DFT results

With DFT (PBEsol), we obtain for Sn2Ge2SeSTe2 in Pc (2 + 2 superlattice) a volume per atom of 26 Å³ per atom.
With PET-OMat-S (machine-learned potential), we obtain for HfNi4Ag in F-43m a volume per atom of 13 Å³ per atom.
Calculations on Tl2Ag2SeS in P4mm (1 + 1 superlattice) with DFT (PBEsol) yield a volume per atom of 23 Å³ per atom.
With DFT (r2SCAN), we obtain for Cs3Cu2I in P4/mmm a volume per atom of 44 Å³ per atom.
Calculations on MoV4 in I4/m with MACE-MPA-0 (machine-learned potential) yield a volume per atom of 14 Å³ per atom.
Calculations on HgZn2SeTe2 in C222 with HISS yield a volume per atom of 26 Å³ per atom.
With MACE-MPA-0 (machine-learned potential), we obtain for PdRhAl4 in P4/mmm (SL with (m, n) = (1, 1)) a volume per atom of 17 Å³ per atom.
With PET-OMat-S (machine-learned potential), we obtain for Hf2WAl2Ga in C2/m a volume per atom of 18 Å³ per atom.
Calculations on VMo2 in P-3m1 with hybrid DFT (HSE06) yield a volume per atom of 15 Å³ per atom.
Calculations on ZnIn2GeAs4 in I-42m with PET-MAD-S 1.6 (machine-learned potential) yield a volume per atom of 25 Å³ per atom.
With SevenNet-l3i5 (machine-learned potential), we obtain for PtAuNiGa in P4/nmm (1 + 1 superlattice) a volume per atom of 15 Å³ per atom.
Calculations on Pt2AgIn in P4/mmm with DFT (PBEsol) yield a volume per atom of 16 Å³ per atom.